Task: estimate the r²SCAN result for Sc7Rh2Te2 (Imm2, no. 44).
Answer: field gradient Vzz (Rh) 13.9 ×10²¹ V/m² and field gradient's asymmetry (Rh) 0.51

Q: What does r²SCAN give for Cs2GdYO4 (P-3m1, no. 164)?
A: The field gradient Vzz (Cs) is -24.2 ×10²¹ V/m², the field gradient's asymmetry (Cs) is 0.00, the quadrupole coupling size (Cs) is 2.00 MHz, the highest NQR line (Cs) is 0.429 MHz, the field gradient Vzz (Gd) is 19.9 ×10²¹ V/m² and the field gradient's asymmetry (Gd) is 0.00.